AM05 run on NaCu4S4 (space group P-3m1) finished: calculated bandgap = 0.00 eV
PBEsol run on cubic ordered Hf0.75Ti0.25O2 (space group P-43m), neutral native O interstitial, 24 atoms per supercell, pure elements as reference (remark: doubtful: two programs disagree under PBEsol) finished: defect formation enthalpy ΔH_f = 2.02 eV